H_i defect in amorphous In-Ga-Zn oxide, cation ratio In:Ga:Zn = 2:1:2, sample average by r2SCAN + transition-state theory (remark: a learned potential made the glass; the activation energy is too high, to judge by measurements) => log10 of the defect's diffusivity in cm²/s (charge +1, at 100 °C) -18.0, log10 of the defect's diffusivity in cm²/s (charge +1, at 200 °C) -14.5, log10 of the defect's diffusivity in cm²/s (charge +1, at 300 °C) -12.3, log10 of the defect's diffusivity in cm²/s (charge +1, at 400 °C) -10.7
H interstitial in amorphous In-Ga-O (In:Ga = 3:1), model 2 (180 atoms/cell) by HISS + transition-state theory with r2SCAN prefactors (remark: a learned potential made the glass; the activation energy is too high, to judge by measurements) => log10 of the defect's diffusivity in cm²/s (charge +1, at 100 °C) -18.3, log10 of the defect's diffusivity in cm²/s (charge +1, at 200 °C) -14.8, log10 of the defect's diffusivity in cm²/s (charge +1, at 300 °C) -12.4, log10 of the defect's diffusivity in cm²/s (charge +1, at 400 °C) -10.8
H_i defect in amorphous In-Ga-Zn oxide, cation ratio In:Ga:Zn = 1:1:4, sample average by r2SCAN + transition-state theory (remark: a learned potential made the glass; the activation energy is too high, to judge by measurements) => log10 of the defect's diffusivity in cm²/s (at 100 °C, Fermi level at the conduction band minimum, with trapping at charge -1) -16.2, log10 of the defect's diffusivity in cm²/s (at 200 °C, Fermi level at the conduction band minimum, with trapping at charge -1) -13.1, log10 of the defect's diffusivity in cm²/s (at 300 °C, Fermi level at the conduction band minimum, with trapping at charge -1) -11.1, log10 of the defect's diffusivity in cm²/s (at 400 °C, Fermi level at the conduction band minimum, with trapping at charge -1) -9.6
interstitial hydrogen in low-density amorphous InGaZnO4 (5.24 g/cm³), model 4 (168 atoms/cell) by DD-PBE0 + transition-state theory with r2SCAN prefactors (remark: a learned potential made the glass; the activation energy is too high, to judge by measurements; the highest saddle's energy is only estimated) => log10 of the defect's diffusivity in cm²/s (charge +1, at 100 °C) -19.0, log10 of the defect's diffusivity in cm²/s (charge +1, at 200 °C) -15.6, log10 of the defect's diffusivity in cm²/s (charge +1, at 300 °C) -13.3, log10 of the defect's diffusivity in cm²/s (charge +1, at 400 °C) -11.7
interstitial H in amorphous In-Ga oxide (In:Ga = 1:5), 180-atom sample no. 4 by HISS + transition-state theory with r2SCAN prefactors (remark: a learned potential made the glass; the activation energy is too high, to judge by measurements) => log10 of the defect's diffusivity in cm²/s (at 100 °C, Fermi level at the conduction band minimum, with trapping at charge -1) -22.9, log10 of the defect's diffusivity in cm²/s (at 200 °C, Fermi level at the conduction band minimum, with trapping at charge -1) -18.2, log10 of the defect's diffusivity in cm²/s (at 300 °C, Fermi level at the conduction band minimum, with trapping at charge -1) -15.1, log10 of the defect's diffusivity in cm²/s (at 400 °C, Fermi level at the conduction band minimum, with trapping at charge -1) -13.0
oxygen vacancy in amorphous indium–gallium–zinc oxide (In:Ga:Zn atomic ratio 1:4:1), model 3 (174 atoms/cell) by HISS + transition-state theory with r2SCAN prefactors (remark: a learned potential made the glass; not checked against measurements) => log10 of the defect's diffusivity in cm²/s (charge +2, at 100 °C) -22.1, log10 of the defect's diffusivity in cm²/s (charge +2, at 200 °C) -17.7, log10 of the defect's diffusivity in cm²/s (charge +2, at 300 °C) -14.9, log10 of the defect's diffusivity in cm²/s (charge +2, at 400 °C) -12.9
O-vacancy defect in an a-Ga-Zn-O film composition of Ga:Zn = 1:5 (atomic), sample average by r2SCAN + transition-state theory (remark: a learned potential made the glass; not checked against measurements) => log10 of the defect's diffusivity in cm²/s (at 100 °C, Fermi level at the conduction band minimum, with trapping at charge 0) -21.0, log10 of the defect's diffusivity in cm²/s (at 200 °C, Fermi level at the conduction band minimum, with trapping at charge 0) -16.9, log10 of the defect's diffusivity in cm²/s (at 300 °C, Fermi level at the conduction band minimum, with trapping at charge 0) -14.2, log10 of the defect's diffusivity in cm²/s (at 400 °C, Fermi level at the conduction band minimum, with trapping at charge 0) -12.3
oxygen vacancy in amorphous indium–gallium–zinc oxide (In:Ga:Zn atomic ratio 1:3:6), model 7 (154 atoms/cell) by HSE06 (relaxed in HSE06) + transition-state theory with r2SCAN prefactors (remark: a learned potential made the glass; not checked against measurements) => log10 of the defect's diffusivity in cm²/s (charge +2, at 100 °C) -27.4, log10 of the defect's diffusivity in cm²/s (charge +2, at 200 °C) -22.0, log10 of the defect's diffusivity in cm²/s (charge +2, at 300 °C) -18.5, log10 of the defect's diffusivity in cm²/s (charge +2, at 400 °C) -16.0
hydrogen interstitial in a-Ga2O3, sample average by r2SCAN + transition-state theory (remark: a learned potential made the glass; the activation energy is too high, to judge by measurements) => log10 of the defect's diffusivity in cm²/s (charge +1, at 100 °C) -18.7, log10 of the defect's diffusivity in cm²/s (charge +1, at 200 °C) -15.1, log10 of the defect's diffusivity in cm²/s (charge +1, at 300 °C) -12.7, log10 of the defect's diffusivity in cm²/s (charge +1, at 400 °C) -11.1
oxygen vacancy in amorphous indium–gallium–zinc oxide (In:Ga:Zn atomic ratio 10:1:1), model 2 (177 atoms/cell) by r2SCAN + transition-state theory (remark: a learned potential made the glass; not checked against measurements) => log10 of the defect's diffusivity in cm²/s (charge +2, at 100 °C) -18.5, log10 of the defect's diffusivity in cm²/s (charge +2, at 200 °C) -15.1, log10 of the defect's diffusivity in cm²/s (charge +2, at 300 °C) -12.8, log10 of the defect's diffusivity in cm²/s (charge +2, at 400 °C) -11.3
H interstitial in amorphous Ga-Zn-O (Ga:Zn = 1:1), model 3 (162 atoms/cell) by HSE06 (relaxed in HSE06) + transition-state theory with r2SCAN prefactors (remark: a learned potential made the glass; the activation energy is too high, to judge by measurements; the highest saddle's energy is only estimated) => log10 of the defect's diffusivity in cm²/s (at 100 °C, Fermi level at the conduction band minimum, with trapping at charge -1) -19.3, log10 of the defect's diffusivity in cm²/s (at 200 °C, Fermi level at the conduction band minimum, with trapping at charge -1) -15.3, log10 of the defect's diffusivity in cm²/s (at 300 °C, Fermi level at the conduction band minimum, with trapping at charge -1) -12.7, log10 of the defect's diffusivity in cm²/s (at 400 °C, Fermi level at the conduction band minimum, with trapping at charge -1) -10.9
O-vacancy defect in an a-Ga-Zn-O film composition of Ga:Zn = 5:1 (atomic), model 7 (174 atoms/cell) by r2SCAN + transition-state theory (remark: a learned potential made the glass; not checked against measurements) => log10 of the defect's diffusivity in cm²/s (at 100 °C, Fermi level at the conduction band minimum, with trapping at charge 0) -22.4, log10 of the defect's diffusivity in cm²/s (at 200 °C, Fermi level at the conduction band minimum, with trapping at charge 0) -17.9, log10 of the defect's diffusivity in cm²/s (at 300 °C, Fermi level at the conduction band minimum, with trapping at charge 0) -14.9, log10 of the defect's diffusivity in cm²/s (at 400 °C, Fermi level at the conduction band minimum, with trapping at charge 0) -12.8